r²SCAN gives the 11 non-hydroxyl O atoms (those within 4 Å of the defect) at interstitial H (charge -1; as a hydroxyl; nearest metals Ga at 2.3 Å, Zn at 2.4 Å, Ga at 2.6 Å, Ga at 2.7 Å and Zn at 2.8 Å) in amorphous Ga-Zn mixed oxide with a molar Ga-to-Zn ratio of 1:2 (remark: not checked against measurements; a learned potential made the glass; it may ionize in a larger cell; metals trap two of the electrons, and in HSE06 such forms are almost never as stable as charge +1; without the cell's charged background, about 0.2 eV higher per unit of positive charge) an average O 1s XPS binding-energy shift (initial-state approximation, referenced to the same atoms without the defect) of 0.00 eV.

LAK on r2SCAN geometries gives an In atom (bonded to 4 O; 2.80 Å from the defect) at interstitial H (charge +1; as a hydroxyl; nearest metals Zn at 2.4 Å, In at 2.6 Å, In at 2.8 Å, In at 2.8 Å and In at 3.4 Å) in amorphous In-Zn mixed oxide with a molar In-to-Zn ratio of 2:1 (remark: such values missed their lab check, which had only other elements; a learned potential made the glass; includes a lasting rearrangement of the glass) a ¹¹⁵In nuclear quadrupole coupling constant (C_Q) of -286 MHz.

GGA-PBEsol gives the band of the C-H stretch of CH bonded to two C and two Mo (the higher in wavenumber of 2 such; one mode per cell) at the reacting site after the step C5H5* → C5H4* + H* (earlier: Cp is adsorbed alone) on bare molybdenum (110) substrate (1.1 nm² surface cell) (remark: not checked against measurements; the product may have lower forms) an out-of-plane IR intensity per cell of 0.0 km/mol.

r2SCAN ΔSCF on r2SCAN+rVV10 geometries predicts that a Si atom (in Cl3Si; bonded to 3 Cl, and to 3 Pd of the surface) of reacted SiCl4 (split into Cl3Si (on Pd) and Cl (on Pd)) on bare Pd(111) (coverage 0.95 per nm²) (remark: not checked against measurements; other products may be lower) has an EB(Si 2p3/2) + Φ(adsorbate-free surface) − EB(Si 2p3/2 of Si bonded to 4 Cl in gas-phase SiCl4) of -3.85 eV, a Si 2p3/2 binding-energy shift excluding final-state relaxation, with the pre-adsorption surface work function added (reference: Si bonded to 4 Cl in gas-phase SiCl4) of -0.92 eV and a final-state (FS) term of the Si 2p3/2 CLS (ref. Si bound to 4 Cl in SiCl4 gas, adsorbate-free surface WF added) of -2.93 eV.